Ti3Ru4Al (#47) by r²SCAN → V_zz at the Al nucleus 0.74 ×10²¹ V/m², asymmetry parameter of the electric field gradient at Al 0.45, size of the Al NMR quadrupolar coupling C_Q 2.63 MHz, highest Al NQR frequency 0.762 MHz